Calculated properties

| compound | system | functional | result |
|---|---|---|---|
| reactant complex (RC) of the protolysis GeCl2(OH)2(g) + H2O(g) → GeCl(OH)3(g) + HCl(g) | singlet | ωB97X-D3(BJ) | hydrogen–chlorine distance for the bond that the reaction forms 4.39 angstrom; hydrogen-chlorine bond order from Mayer analysis for the bond that the reaction forms 0.00 |
| saddle point for the gas-phase HfCl2F2 + HF → HfClF3 + HCl protonolysis reaction | singlet path | ωB97X-D3(BJ) | H-Cl distance (forming bond) 1.50 angstrom; Mayer bond order of the developing hydrogen–chlorine bond 0.56 |